Calculated properties

With LAK on r2SCAN geometries, we obtain for an O atom (bonded to 3 Ga; 2.74 Å from the defect) at an O vacancy (charge +2; the missing O was bonded to 4 Ga; nearest metals Ga at 2.1 Å, Ga at 2.2 Å, Ga at 2.3 Å, Ga at 2.5 Å and Ga at 3.4 Å) in amorphous Ga2O3 (remark: such values missed their lab check; a learned potential made the glass) a quadrupole coupling C_Q of ¹⁷O of 5.10 MHz.
Calculations on O-site C in ordered Hf₀.₅Zr₀.₅O₂ (Pc) (on the O site with 2 Hf + 2 Zr neighbours at a mean 2.19 Å, net spin 1 μB at charge +5 and 0 μB at charge +4) with DD-r2SCAN (remark: it has rearranged away from the named sites; one charge is never the lowest (negative U); an unsure charge correction; a lower structure may be missing) yield a mass-weighted displacement ΔQ between the charge states (+5/+4) of 2.37 amu^½ Å and a largest displacement of an atom between the charge states (+5/+4) of 0.21 Å.
Calculations on diffusion of the interstitial O along the coincidence interface of tetragonal MoSi2(110) with Ti-terminated TiN(111) (matched at 4:9 surface cells, rotated by 0.1°, TiN strained by 0.9% and 0.6%) with GGA-PBEsol (remark: the same calculation in r2SCAN missed its lab check; an idealized interface) yield a migration barrier (along [-111]) of 1.57 eV, a migration barrier (in the plane, perpendicular to [-111]) of 1.57 eV, a migration barrier in the easiest direction minus the bulk's of 0.70 eV and a migration barrier in the easiest direction minus the bulk's, plus the segregation energy of -2.88 eV.
With HISS, we obtain for H interstitial near the Al₂O₃–Ge(001) interface (2.2 Å into the amorphous Al2O3 from interface 2, the lower (001) face of Ge against Al2O3, bonded to 1 O at charge +1, bonded to 1 O at charge -1) (remark: one site in one model; one charge is only metastable; the H stays a proton, with its electrons on the stack's own atoms; the same calculation in HSE06 missed its lab check) a transition level above valence band of Ge (+1/0) of 1.21 eV.
With r²SCAN, we obtain for an O atom (bonded to 3 In and 1 Zn; 2.75 Å from the defect) at interstitial H (charge -1; as H on metal; nearest metals Zn at 1.9 Å, Ga at 2.0 Å, In at 2.1 Å, In at 3.1 Å and In at 3.1 Å) in amorphous In-Ga-Zn oxide (In:Ga:Zn = 10:1:1) (remark: such values missed their lab check; a learned potential made the glass; usually not the lowest form at this charge) a quadrupole coupling C_Q of ¹⁷O of 3.83 MHz and a field-gradient asymmetry η of 0.25.
Calculations on a Zn atom (bonded to 5 O; 2.55 Å from the defect) at interstitial H (charge +1; as a hydroxyl; nearest metals In at 2.5 Å, Zn at 2.5 Å, In at 2.6 Å, In at 2.8 Å and In at 3.0 Å) in a-InGaZnO (In:Ga:Zn = 4:1:1) with r²SCAN (remark: such values missed their lab check; a learned potential made the glass; the sign means little, as η is near 1) yield a quadrupole coupling C_Q of ⁶⁷Zn of 16.7 MHz and a field-gradient asymmetry η of 0.95.
Calculations on the Y–Hf complex (Y_La–Hf_La) in A-type lanthanum oxide (in its lowest form at each charge) with HSE06 (remark: not checked against measurements) yield a change in formation energy at a hydrostatic volume change of -1.5% (charge -1, Fermi level at the valence band top) of -15 meV, a change in formation energy at a hydrostatic volume change of +1.5% (charge -1, Fermi level at the valence band top) of -22 meV, a change in formation energy at -2% biaxial strain in the (001) plane (charge -1, Fermi level at the valence band top) of -320 meV, a change in formation energy at +2% biaxial strain in the (001) plane (charge -1, Fermi level at the valence band top) of 31 meV, a change in formation energy at -1% strain under uniaxial stress along [100] in the most favourable orientation (charge -1, Fermi level at the valence band top) of -90 meV and a change in formation energy at +1% strain under uniaxial stress along [100] in the most favourable orientation (charge -1, Fermi level at the valence band top) of -59 meV.
With LAK on r2SCAN geometries, we obtain for an O atom (bonded to 4 Zn; 2.83 Å from the defect) at an O vacancy holding one H (charge -1; as H on metal; the missing O was bonded to 4 Zn; nearest metals Zn at 1.7 Å, Zn at 1.7 Å, Zn at 1.9 Å, Zn at 2.3 Å and Zn at 3.2 Å) in amorphous In-Zn oxide (In:Zn = 1:2) (remark: such values missed their lab check; a learned potential made the glass; it may ionize in a larger cell; metals trap two of the electrons, and in HSE06 such forms are almost never as stable as charge +1) a quadrupole coupling C_Q of ¹⁷O of 4.39 MHz.
With LAK on r2SCAN geometries, we obtain for an O atom (bonded to 2 In, 1 Ga and 1 Zn; 2.97 Å from the defect) at an O vacancy (charge +2; the missing O was bonded to 1 In and 2 Ga; nearest metals Ga at 2.2 Å, In at 2.2 Å, Ga at 2.8 Å, Zn at 3.0 Å and In at 3.1 Å) in a-InGaZnO (In:Ga:Zn = 2:3:1) (remark: such values missed their lab check; a learned potential made the glass) a quadrupole coupling C_Q of ¹⁷O of -3.31 MHz.
Calculations on a Si vacancy with added H near the interface of SiO2 on 4H-SiC(11-20) (2.3 Å into the 4H-SiC from interface 1) with HSE06 (remark: one site in one model; the defect moves or rebonds away from this site; its rebonding leaves an atom further out short of a bond; the passivant doesn't stay bonded at the defect; its depth differs with its charge; not checked against measurements) yield a binding energy (positive if bound) relative to a free H atom (charge +2 before and after) of 2.89 eV, a binding energy (positive if bound) relative to a free H atom (charge +1 before and after) of 3.44 eV, a binding energy (positive if bound) relative to a free H atom (Fermi level at the VBM of 4H-SiC) of 2.89 eV and a binding energy (positive if bound) relative to a free H atom (Fermi level at mid-gap of 4H-SiC) of 3.44 eV.
With r2SCAN-D4/SMD//B3LYP-D4, we obtain for the aqueous cleavage of the Si-Si bond of SiF3-Si(OH)3 (a cluster model of silicon) by water (3 further explicit waters, in pure water, associative path) (remark: this method missed its lab check; the change with temperature is unreliable) a log10 of the Eyring rate per bond in s⁻¹ (80 °C, in pure water) of -1.3 and a log10 of the Eyring rate per bond in s⁻¹ (160 °C, in pure water) of -0.4.
Calculations on Hf-site Os in monoclinic hafnium oxide (charge 0, spin 1, about C1 symmetry, nucleus: O with 3 Hf at 2.07 to 2.13 Å, 2.71 Å from the atom with the most spin) with HSE06 yield an isotropic ¹⁷O hyperfine coupling a of -12.7 MHz, an axial ¹⁷O hyperfine coupling b (A∥ = a + 2b) of -3.62 MHz, a quadrupole coupling eQVzz/h of ¹⁷O of 1.53 MHz, a field-gradient asymmetry η of 0.45, a net spin on the atom (in its Voronoi cell) of 0.048 electrons and a net s spin on the atom (in its PAW sphere) of 0.003 electrons.
With rev-vdW-DF2 with HSE06 band edges, we obtain for Bi-site Ag in BiSbTe₃ (P2/m) (an ordered alloy, with the pure elements as reservoirs) (remark: an unsure finite-size correction; not checked against measurements) a formation energy with Fermi level in mid gap of 0.63 eV and a most stable charge with Fermi level in mid gap of -2 e.
Calculations on interstitial Ca in cubic Sc2O3 (Ia-3) (in the lowest form on its migration path) with HSE06 (remark: not checked against measurements) yield a lowest principal value of the elastic dipole (positive if it expands the crystal) (charge +2, Fermi level at the valence band top) of 16.0 eV, a middle principal value of the elastic dipole (positive if it expands the crystal) (charge +2, Fermi level at the valence band top) of 16.3 eV and a highest principal value of the elastic dipole (positive if it expands the crystal) (charge +2, Fermi level at the valence band top) of 16.3 eV.
With HSE06, we obtain for the Si–C complex (Si_N–C_N) in beta-silicon nitride (charge -1, spin 1/2, on the N site with 3 Si at a mean 1.73 Å and the N site with 3 Si at a mean 1.73 Å, about C1 symmetry, nucleus: C with 4 Si at 1.82 to 1.95 Å, part of the defect, 3.37 Å from the atom with the most spin) (remark: this charge is never the stable one) a principal ¹³C hyperfine value (smallest in size) of 72.4 MHz, a principal ¹³C hyperfine value (middle in size) of 73.5 MHz, a principal ¹³C hyperfine value (largest in size) of 91.4 MHz and a core-polarization part of the isotropic ¹³C hyperfine coupling of -4.96 MHz.
With GGA-PBEsol, we obtain for In-site Re in indium gallium zinc oxide (R3m) (ordered model, charge +1, 3 unpaired electrons) an on-site force constant of Re (softest direction) of 23.0 eV/Å², an on-site force constant of Re (intermediate direction) of 34.1 eV/Å² and an on-site force constant of Re (stiffest direction) of 34.1 eV/Å².
With HSE06 on r2SCAN geometries, we obtain for an In atom (bonded to 5 O; 3.41 Å from the defect) at interstitial H (charge -1; as H on metal; nearest metals In at 1.8 Å, In at 1.9 Å, Ga at 2.8 Å, In at 3.1 Å and In at 3.4 Å) in amorphous In-Ga oxide (In:Ga = 3:1) (remark: such values missed their lab check, which had only other elements; a learned potential made the glass; usually not the lowest form at this charge; the sign means little, as η is near 1) a quadrupole coupling C_Q of ¹¹⁵In of -250 MHz.
Calculations on one impact of a neutral 5 eV F atom on Si(100)-(2×1), with one Cl on each dimer atom (incident along the normal, on a line that passes 1.91 Å from Si 1.2 Å below the top and 0.14 Å from Si 2.5 Å below the top, slab at 0 K, at the moment of the greatest force on the projectile) with r2SCAN molecular dynamics (remark: the total energy wasn't well conserved; one trajectory, not a mean) yield a kinetic energy of the projectile of 0.78 eV.
With PBEsol on HSE06 geometries, we obtain for the As–As complex (As_Ge–As_Ge) in argutite (germanium dioxide) (charge +1, spin 1/2, about C2v symmetry, nucleus: O with 2 Ge at 1.87 to 1.88 Å and 1 As at 1.94 Å, 1.94 Å from the atom with the most spin, mean of 2 alike) (remark: this charge is never the stable one) an isotropic ¹⁷O hyperfine coupling a of -96.8 MHz, an axial ¹⁷O hyperfine coupling b (A∥ = a + 2b) of -8.79 MHz, a quadrupole coupling eQVzz/h of ¹⁷O of 8.13 MHz and a net spin on the atom (in its Voronoi cell) of 0.062 electrons.
With BEEF-vdW on rev-vdW-DF2 geometries, we obtain for an ordered monolayer of the phosphonic acid C11H25O3P (R-PO(OH)2 → RPO3H* + ½ H2, R = undecyl) on pristine (111) facet of Au (3.43 molecules per nm², 1 per cell) (remark: not checked against measurements; without the herringbone reconstruction) a reaction energy per molecule (from the uncoated surface and the gas, negative if favourable) of -0.71 eV and a work function of the uncoated surface of 5.35 eV.
With r2SCAN+rVV10//rev-vdW-DF2, we obtain for the dissociation of SiH₃CH₃* into CH₃* and SiH₃* on the Co/Si-terminated CoSi(100) surface precovered with 13.7 Si atoms per nm² (1.17 nm² cell) (remark: the same calculation in rev-vdW-DF2 missed its lab check on clean surfaces' barriers; the slab's lower magnetic state isn't used) an activation barrier from the adsorbed reactant of 1.74 eV, a reverse activation barrier from the separately adsorbed products of 2.89 eV and an energy of the transition state relative to the gas-phase reactant of 1.41 eV.
Calculations on Fe on Al's site in Ru2Al3 (I4/mmm) (the lowest of the inequivalent sites, rich limits set by the pure elements or spontaneous vacancies, ignoring other compounds) with PBEsol on r2SCAN geometries (remark: not checked against measurements) yield a solution energy (Ru-rich, Fe from bulk Fe) of 0.47 eV and a solution energy (Al-rich, Fe from bulk Fe) of 1.59 eV.
Calculations on the reaction Ge-O-H* + Sn(NMe2)4 → Ge-O-Sn(NMe2)3* + HNMe2 (next cycle's ligand exchange; following O-H* + GeCl4 → O-GeCl3* + HCl and then O-GeCl3* + H2O → O-GeCl2(OH)* + HCl and then O-GeCl2(OH)* + H2O → O-GeCl(OH)2* + HCl and then O-GeCl(OH)2* + H2O → O-Ge(OH)3* + HCl; the grafted Ge is bonded to one O of the surface) on (101) face of α-cristobalite (SiO₂) bearing 4.9 single silanols (≡Si–OH) per square nanometre (1.63 nm² cell) with rev-vdW-DF2//r2SCAN+rVV10 (remark: r2SCAN+rVV10 missed its lab check on barriers; a lower path may exist) yield an activation barrier (from the adsorbed state) of 0.44 eV, a transition-state energy (relative to the separated reactants) of -1.15 eV, a reverse barrier (from the adsorbed products) of 0.72 eV and an overall barrier (largest rise from any state to a later one, desorption included) of 0.78 eV.
With LAK on r2SCAN geometries, we obtain for an O atom (bonded to 4 In; 3.81 Å from the defect) at an O vacancy holding one H (charge +1; as H on metal; the missing O was bonded to 2 In and 1 Ga; nearest metals Ga at 1.9 Å, In at 2.3 Å, In at 2.6 Å, In at 3.2 Å and In at 3.4 Å) in indium gallium oxide (amorphous, 2 In per 1 Ga) (remark: such values missed their lab check; a learned potential made the glass) a quadrupole coupling C_Q of ¹⁷O of -2.79 MHz.